Computed values

## PdPtSi in P-62m
r2SCAN results
volume per atom: 14 Å3/atom

## orthorhombic Zn3Ga2Al3 in No. 63
r2SCAN results
nearest-neighbour spacing d(Zn–Zn): 2.61 Å
distance between the nearest zinc and aluminum atoms: 2.68 Å
distance between the nearest gallium and aluminum atoms: 2.72 Å

## tetragonal ScAg2Sb in No. 123
r2SCAN results
Fermi-level DOS projected onto Sc 3d orbitals (per eV per Sc atom): 0.62
Fermi-level DOS projected onto Ag 4d orbitals (per eV per Ag atom): 0.042
Fermi-level DOS projected onto Sb 5s orbitals (per eV per Sb atom): 0.006
Fermi-level DOS projected onto Sb 5p orbitals (per eV per Sb atom): 0.11

## Pd2AuZn6 in P-62m
r2SCAN results
product of resistivity and electron mean free path along the least favourable axis: 12.8 ×10⁻¹⁶ Ω m²